DFT results

Q: What does PBE0@PBE give for YAH (YAlO₃)?
A: The calculated band gap is 6.14 eV.

Measurements on GeTe (amorphous) find an optical gap of 0.52 eV (298 K, photon energy where absorption coefficient is 100 cm-1).
Q: What does PW91 give for rock-salt GeTe in #225?
A: The calculated band gap is 0.37 eV.

Task: estimate the HSE06@PBE result for rhombohedral KNbO₃ in #160 (+1% axial strain in the [0001] direction).
Answer: calculated band gap 4.33 eV

Task: estimate the r2SCAN+D3(BJ) result for HfNbCN in P21/m.
Answer: calculated band gap 0.00 eV